formula	symmetry	method	remark	low-frequency dielectric constant
AgInS5Zn3	#1	PBEsol	doubtful	9.6